Q: What does r2SCAN+rVV10 with HSE06 band edges give for the RaF2(110) (Fm-3m)/Si3N4(10-10) (P31c) interface?
A: The valence offset (film less substrate) is -6.55 eV and the conduction offset (film less substrate) is -4.89 eV.

Q: What does r2SCAN+rVV10 with HSE06 band edges give for P-3m1 Ge2Sb2Te5(0001) on R-3c Ga2O3(0001)?
A: The valence offset (film less substrate) is 2.20 eV and the conduction offset (film less substrate) is -2.10 eV.

Task: estimate the r2SCAN+rVV10 with HSE06 band edges result for the Te(10-10) (P3121)/Ba2In2O5(100) (Ima2) interface.
Answer: valence offset (film less substrate) 2.00 eV and conduction offset (film less substrate) 0.23 eV

Task: estimate the r2SCAN+rVV10 result for the CdZnTe2(100) (P-4m2) [zincblende (110)]/InAs(110) (F-43m) interface (remark: not checked against measurements).
Answer: valence offset (film less substrate) 0.02 eV and conduction offset (film less substrate) 1.11 eV

Q: What does r2SCAN+rVV10 with HSE06 band edges give for I-42d ZnSnSb2(101) on Cmcm CaSO4(100)?
A: The valence offset (film less substrate) is 4.58 eV and the conduction offset (film less substrate) is -3.27 eV.

Q: What does r2SCAN+rVV10 with HSE06 band edges give for the NiO(100) (Fm-3m)/Te(10-10) (P3121) interface?
A: The valence offset (film less substrate) is -1.32 eV and the conduction offset (film less substrate) is 2.90 eV.

Q: What does r2SCAN+rVV10 with HSE06 band edges give for Fd-3m ZnAl2O4(100) on P21/c NdSe2(100) (remark: 4f levels left out)?
A: The valence offset (film less substrate) is -2.88 eV and the conduction offset (film less substrate) is 2.72 eV.

Q: What does r2SCAN+rVV10 with HSE06 band edges give for F-43m ScPtSb(110) on I-42m Cu2ZnGeS4(110)?
A: The valence offset (film less substrate) is 1.56 eV and the conduction offset (film less substrate) is 0.68 eV.

Q: What does r2SCAN+rVV10 with HSE06 band edges give for the RbAu(110) (Pm-3m)/KI(110) (Fm-3m) interface?
A: The valence offset (film less substrate) is 2.56 eV and the conduction offset (film less substrate) is -1.97 eV.

Q: What does r2SCAN+rVV10 with HSE06 band edges give for the MgV2O6(001) (C2/m)/SiGe(110) (F-43m) interface?
A: The valence offset (film less substrate) is -3.26 eV and the conduction offset (film less substrate) is -0.28 eV.

Q: What does r2SCAN+rVV10 with HSE06 band edges give for the ZrO2(111) (Fm-3m)/LiRhO2(0001) (R-3m) interface?
A: The valence offset (film less substrate) is -3.55 eV and the conduction offset (film less substrate) is -1.94 eV.

Q: What does r2SCAN+rVV10 with HSE06 band edges give for P2/c YTaO4(010) on Pnma BaCu2S2(100)?
A: The valence offset (film less substrate) is -3.66 eV and the conduction offset (film less substrate) is -0.05 eV.